{"formula": "HfTiMoNi", "sg": "P4mm", "xc": "r2SCAN meta-GGA", "lowest optical phonon at the zone centre (negative if imaginary) [cm⁻¹]": 90.82}